1. ZnCoHfSc (P4mm): PBEsol+DMFT largest paramagnetic-state d-shell local moment at long times 0.387 μB, maximum equal-time d-shell moment 1.466 μB, quasiparticle mass renormalization 1.325
2. CuNi2Co7 (P3m1), -3.6% uniaxial strain parallel to [0001]: PBEsol+DMFT largest paramagnetic-state d-shell local moment at long times 0.775 μB, maximum equal-time d-shell moment 1.609 μB, quasiparticle mass renormalization 2.119
3. Sn4CoFe (I422): PBEsol+DMFT largest paramagnetic-state d-shell local moment at long times 0.818 μB, maximum equal-time d-shell moment 1.882 μB, quasiparticle mass renormalization 1.728
4. CrNi6Sb (P4/mmm): PBEsol+DMFT largest paramagnetic-state d-shell local moment at long times 2.536 μB, maximum equal-time d-shell moment 3.070 μB